First-principles data

An In atom (bonded to 4 O and 1 H; to 5 O without the defect; 1.94 Å from the defect) at an O vacancy holding one H (charge +1; as H on metal; the missing O was bonded to 2 In and 1 Ga; nearest metals Ga at 1.5 Å, In at 2.2 Å, In at 2.7 Å, Ga at 3.5 Å and Ga at 3.6 Å) in melt-quenched amorphous InGaZnO4 (quench rate 270 K/ps) was studied in DFT (r2SCAN) (remark: not checked against measurements; a learned potential made the glass; without the cell's charged background, about 0.2 eV higher per unit of positive charge; with the core hole its sign may differ), where its In 1s binding energy shift in the initial-state approximation, relative to the In mean in the pristine film equals 0.19 eV and its initial-state contribution to the In 1s binding energy shift, referenced to the same atom with no defect present equals 0.45 eV.